Calculated properties

According to DFT-HSE06, Fe on Zr's site in monoclinic ZrO2 in P21/c (in its lowest form at each charge) (remark: the supercell may bias an open shell's anisotropy; not checked against measurements) has a change in formation energy at a hydrostatic volume change of -1.5% (charge -2, Fermi level at the valence band top) of 53 meV, a change in formation energy at a hydrostatic volume change of +1.5% (charge -2, Fermi level at the valence band top) of -25 meV, a change in formation energy at -2% biaxial strain in the (001) plane (charge -2, Fermi level at the valence band top) of 239 meV, a change in formation energy at +2% biaxial strain in the (001) plane (charge -2, Fermi level at the valence band top) of -177 meV, a change in formation energy at -1% strain under uniaxial stress along [100] (charge -2, Fermi level at the valence band top) of 84 meV and a change in formation energy at +1% strain under uniaxial stress along [100] (charge -2, Fermi level at the valence band top) of -83 meV.

At the DFT-HSE06 level, B on In's site next to interstitial H in zinc-blende InP in F-43m (in its lowest form at each charge) shows a change in formation energy at a hydrostatic volume change of -1.5% (charge -1, Fermi level at the valence band top) of -172 meV, a change in formation energy at a hydrostatic volume change of +1.5% (charge -1, Fermi level at the valence band top) of 158 meV, a change in formation energy at -2% biaxial strain in the (001) plane in the most favourable orientation (charge -1, Fermi level at the valence band top) of -291 meV, a change in formation energy at +2% biaxial strain in the (001) plane in the most favourable orientation (charge -1, Fermi level at the valence band top) of 66 meV, a change in formation energy at -1% strain under uniaxial stress along [110] in the most favourable orientation (charge -1, Fermi level at the valence band top) of -138 meV and a change in formation energy at +1% strain under uniaxial stress along [110] in the most favourable orientation (charge -1, Fermi level at the valence band top) of -20 meV.

At the DFT-HSE06 level, a vacant O site in B1 magnesium oxide (most stable geometry for each charge state) (remark: the supercell may bias an open shell's anisotropy; not checked against measurements) shows a change in formation energy at a hydrostatic volume change of -1.5% (charge +1, Fermi level at the valence band top) of 38 meV, a change in formation energy at a hydrostatic volume change of +1.5% (charge +1, Fermi level at the valence band top) of -41 meV, a change in formation energy at -2% biaxial strain in the (001) plane (charge +1, Fermi level at the valence band top) of 110 meV, a change in formation energy at +2% biaxial strain in the (001) plane (charge +1, Fermi level at the valence band top) of -54 meV, a change in formation energy at -1% strain under uniaxial stress along [110] (charge +1, Fermi level at the valence band top) of 48 meV and a change in formation energy at +1% strain under uniaxial stress along [110] (charge +1, Fermi level at the valence band top) of 26 meV.

According to DFT-HSE06, the P self-interstitial in 3C-gallium phosphide (most stable geometry for each charge state) (remark: not checked against measurements) has a change in formation energy at a hydrostatic volume change of -1.5% (charge -1, Fermi level at the valence band top) of 183 meV, a change in formation energy at a hydrostatic volume change of +1.5% (charge -1, Fermi level at the valence band top) of -180 meV, a change in formation energy at -2% biaxial strain in the (001) plane in the most favourable orientation (charge -1, Fermi level at the valence band top) of -42 meV, a change in formation energy at +2% biaxial strain in the (001) plane in the most favourable orientation (charge -1, Fermi level at the valence band top) of -584 meV, a change in formation energy at -1% strain under uniaxial stress along [110] in the most favourable orientation (charge -1, Fermi level at the valence band top) of -48 meV and a change in formation energy at +1% strain under uniaxial stress along [110] in the most favourable orientation (charge -1, Fermi level at the valence band top) of -143 meV.

According to DFT-HSE06, vanadium replacing Ga in IGZO in P2/m (chemically ordered cations, lowest-energy relaxed structure in each charge state) (remark: the supercell may bias an open shell's anisotropy; not checked against measurements) has a change in formation energy at a hydrostatic volume change of -1.5% (charge 0) of 28 meV, a change in formation energy at a hydrostatic volume change of +1.5% (charge 0) of -26 meV, a change in formation energy at -2% biaxial strain in the (001) plane (charge 0) of 46 meV, a change in formation energy at +2% biaxial strain in the (001) plane (charge 0) of -18 meV, a change in formation energy at -1% strain under uniaxial stress along [100] (charge 0) of -2 meV and a change in formation energy at +1% strain under uniaxial stress along [100] (charge 0) of 2 meV.

At the DFT-HSE06 level, Nb on Al's site in alpha-Al2O3 in R-3c (in its lowest form at each charge) (remark: the supercell may bias an open shell's anisotropy; not checked against measurements) shows a change in formation energy at a hydrostatic volume change of -1.5% (charge +1, Fermi level at the valence band top) of 227 meV, a change in formation energy at a hydrostatic volume change of +1.5% (charge +1, Fermi level at the valence band top) of -218 meV, a change in formation energy at -2% biaxial strain in the (001) plane (charge +1, Fermi level at the valence band top) of 558 meV, a change in formation energy at +2% biaxial strain in the (001) plane (charge +1, Fermi level at the valence band top) of -322 meV, a change in formation energy at -1% strain under uniaxial stress along [100] in the most favourable orientation (charge +1, Fermi level at the valence band top) of 79 meV and a change in formation energy at +1% strain under uniaxial stress along [100] in the most favourable orientation (charge +1, Fermi level at the valence band top) of -73 meV.

At the DFT-HSE06 level, the C self-interstitial in carbon in Fd$\bar{3}$m (most stable geometry for each charge state) (remark: the spin is unsure) shows a change in formation energy at a hydrostatic volume change of -1.5% (charge 0) of 468 meV, a change in formation energy at a hydrostatic volume change of +1.5% (charge 0) of -456 meV, a change in formation energy at -2% biaxial strain in the (001) plane in the most favourable orientation (charge 0) of 384 meV, a change in formation energy at +2% biaxial strain in the (001) plane in the most favourable orientation (charge 0) of -1459 meV, a change in formation energy at -1% strain under uniaxial stress along [110] in the most favourable orientation (charge 0) of 93 meV and a change in formation energy at +1% strain under uniaxial stress along [110] in the most favourable orientation (charge 0) of -360 meV.

According to DFT-HSE06, H at an interstitial site next to Mg replacing Hf in ordered Hf$_{0.5}$Zr$_{0.5}$O$_2$ in Pc (alloy with ordered site occupancies, energetically preferred defect structure taken separately for each charge) (remark: the pair may not be bound; not checked against measurements) has a change in formation energy at a hydrostatic volume change of -1.5% (charge -3, Fermi level at the valence band top) of 129 meV, a change in formation energy at a hydrostatic volume change of +1.5% (charge -3, Fermi level at the valence band top) of -122 meV, a change in formation energy at -2% biaxial strain in the (001) plane (charge -3, Fermi level at the valence band top) of 19 meV, a change in formation energy at +2% biaxial strain in the (001) plane (charge -3, Fermi level at the valence band top) of -108 meV, a change in formation energy at -1% strain under uniaxial stress along [100] (charge -3, Fermi level at the valence band top) of -71 meV and a change in formation energy at +1% strain under uniaxial stress along [100] (charge -3, Fermi level at the valence band top) of 56 meV.

According to DFT-HSE06, Cu at an interstitial site next to C replacing O in m-hafnium oxide (most stable geometry for each charge state) (remark: not checked against measurements) has a change in formation energy at a hydrostatic volume change of -1.5% (charge -1, Fermi level at the valence band top) of 257 meV, a change in formation energy at a hydrostatic volume change of +1.5% (charge -1, Fermi level at the valence band top) of -224 meV, a change in formation energy at -2% biaxial strain in the (001) plane (charge -1, Fermi level at the valence band top) of 472 meV, a change in formation energy at +2% biaxial strain in the (001) plane (charge -1, Fermi level at the valence band top) of -387 meV, a change in formation energy at -1% strain under uniaxial stress along [100] (charge -1, Fermi level at the valence band top) of 126 meV and a change in formation energy at +1% strain under uniaxial stress along [100] (charge -1, Fermi level at the valence band top) of -116 meV.

According to DFT-PBEsol, a substitutional Sc atom in hexagonal close-packed titanium (remark: this method missed its lab check) has a change in formation energy at a hydrostatic volume change of -1.5% of 57 meV, a change in formation energy at a hydrostatic volume change of +1.5% of -57 meV, a change in formation energy at -2% biaxial strain in the (001) plane of 114 meV, a change in formation energy at +2% biaxial strain in the (001) plane of -118 meV, a change in formation energy at -1% strain under uniaxial stress along [100] of 19 meV and a change in formation energy at +1% strain under uniaxial stress along [100] of -14 meV.

According to DFT-HSE06, Pd replacing Si in β-silicon nitride in P6$_3$/m (most stable geometry for each charge state) (remark: the spin is unsure; the supercell may bias an open shell's anisotropy; not checked against measurements) has a change in formation energy at a hydrostatic volume change of -1.5% (charge 0) of 180 meV, a change in formation energy at a hydrostatic volume change of +1.5% (charge 0) of -188 meV, a change in formation energy at -2% biaxial strain in the (001) plane (charge 0) of 218 meV, a change in formation energy at +2% biaxial strain in the (001) plane (charge 0) of -383 meV, a change in formation energy at -1% strain under uniaxial stress along [100] in the most favourable orientation (charge 0) of -17 meV and a change in formation energy at +1% strain under uniaxial stress along [100] in the most favourable orientation (charge 0) of -138 meV.

At the DFT-HSE06 level, Sc replacing Ga in alpha-gallium nitride (most stable geometry for each charge state) (remark: not checked against measurements) shows a change in formation energy at a hydrostatic volume change of -1.5% (charge 0) of 106 meV, a change in formation energy at a hydrostatic volume change of +1.5% (charge 0) of -103 meV, a change in formation energy at -2% biaxial strain in the (001) plane (charge 0) of 256 meV, a change in formation energy at +2% biaxial strain in the (001) plane (charge 0) of -275 meV, a change in formation energy at -1% strain under uniaxial stress along [100] (charge 0) of 44 meV and a change in formation energy at +1% strain under uniaxial stress along [100] (charge 0) of -48 meV.